Simulation summary

According to DFT (PBEsol), substitutional S on the O site (S(O)) (site 1 of 4) in PbB4O7 (Pmn21) (1/28 substitution) (remark: doubtful: the cell isn't fully relaxed) has an energy of substitution of 4.50 eV.

At the r2SCAN meta-GGA level, the MgY2Te4 (010) surface (C2/m) (film thickness 6.4 Å) shows an electron affinity (EA) of 3.68 eV.